Computed values

pseudomorphic Re on Cu(111) (3 monolayers) was studied in r2SCAN+rVV10, where its work function equals 5.27 eV, its shortest distance from the first layer to substrate Cu equals 2.69 Å, its Bader charge per atom of the first layer equals 0.00 e, its magnitude of the top layer's Hirshfeld spin moment per atom equals 0.00 μB and its top layer's d-band centre relative to the Fermi level equals -1.13 eV.